Compound, Symmetry, Method, Result
Ti6VTc3O20, I41md, r2SCAN+U, lead of the best altermagnetic order over the best other 2.9 meV per magnetic atom; mean altermagnetic splitting 0.064 eV; largest altermagnetic splitting 0.47 eV
Fe2CN, P-42m, DFT (r2SCAN), lead of the best altermagnetic order over the best other -4.9 meV per magnetic atom
spinel nickel orthogermanate, -, r2SCAN+U, lead of the best altermagnetic order over the best other -12.1 meV per magnetic atom
TaMoO4, P-421m, r2SCAN+U, lead of the best altermagnetic order over the best other -3.3 meV per magnetic atom
MnOF, Pmn21, r2SCAN+U, lead of the best altermagnetic order over the best other -145.5 meV per magnetic atom
Ba3Ir2O9, R-3c, DFT (r2SCAN), lead of the best altermagnetic order over the best other -42.7 meV per magnetic atom
MnFeAs2, Pmc21, DFT (r2SCAN), lead of the best altermagnetic order over the best other -26.9 meV per magnetic atom
Li6Mn2O5F3, C2/m, r2SCAN+U, lead of the best altermagnetic order over the best other -11.3 meV per magnetic atom
dimolybdenum pentoxide, P-1, r2SCAN+U, lead of the best altermagnetic order over the best other -200.8 meV per magnetic atom
BaCu2O3, I41/amd, r2SCAN+U, lead of the best altermagnetic order over the best other -4.8 meV per magnetic atom
Cu4SiO6, C222, r2SCAN+U, lead of the best altermagnetic order over the best other -7.0 meV per magnetic atom
TiV2O5, Cc, r2SCAN+U, lead of the best altermagnetic order over the best other -12.0 meV per magnetic atom
copper metagermanate, Cc, r2SCAN+U, lead of the best altermagnetic order over the best other -2.5 meV per magnetic atom
Pr2CoNiC2, I41/amd, DFT (r2SCAN), lead of the best altermagnetic order over the best other -16.5 meV per magnetic atom
FeMoO4, P2/c, r2SCAN+U, lead of the best altermagnetic order over the best other -9.1 meV per magnetic atom
BiRuSiO5, C2/c, DFT (r2SCAN), lead of the best altermagnetic order over the best other -0.8 meV per magnetic atom